Simulation summary

compound	system	theory	remark	result
intermediate in the aqueous cleavage of the Si-O bond of C6H18O3Si3 (SMILES C[Si]1(C)O[Si](C)(C)[O:2][Si:1](C)(C)O1, between its mapped atoms) by OH⁻	3 further explicit waters, etchant at 1 mol/L, associative path; at this point: adduct	ωB97M-V/SMD//B3LYP-D4	-	Si–O(leaving group) Wiberg bond index 0.44; IAO charge on the central Si atom 1.64 e; charge of the departing O atom in the intrinsic atomic orbital basis -1.01 e
second transition state in the aqueous cleavage of the Si-O bond of SiF3-OB(OH)2 (a cluster model of borosilicate glass) by HF with H3O⁺	3 further explicit waters, etchant at 1 mol/L, its parts already together, associative path; at this point: Si-O forms and H transfer	ωB97M-V/SMD//B3LYP-D4	a structure keeps a stray imaginary mode	Si–O(leaving group) Wiberg bond index 0.44; IAO charge on the central Si atom 2.08 e; charge of the departing O atom in the intrinsic atomic orbital basis -0.74 e; Wiberg bond index (WBI) for the incipient Si–O bond 0.03
transition state in the aqueous cleavage of the Si-O bond of Si(CH3)3-OSi(OH)3 (a cluster model of a silylated oxide or low-k film) by HF with H3O⁺	3 further explicit waters, etchant at 1 mol/L, its parts already together, direct path with no adduct; at this point: Si-F forms, Si-O breaks and 3 H transfers	ωB97M-V/SMD//B3LYP-D4	-	Si–O(leaving group) Wiberg bond index 0.40; IAO charge on the central Si atom 1.52 e; charge of the departing O atom in the intrinsic atomic orbital basis -0.86 e; Wiberg bond index (WBI) for the incipient Si–F bond 0.21
the first transition state in the aqueous cleavage of the Si-O bond of Si(OH)2-O in the ring Si(OH)2O(SiH2O)4 (a cluster model of SiO2) by HF	3 further explicit waters, etchant at 1 mol/L, associative path; at this point: Si-F forms and H transfer	ωB97M-V/SMD//B3LYP-D4	-	Si–O(leaving group) Wiberg bond index 0.62; IAO charge on the central Si atom 1.91 e; charge of the departing O atom in the intrinsic atomic orbital basis -1.03 e; Wiberg bond index (WBI) for the incipient Si–F bond 0.22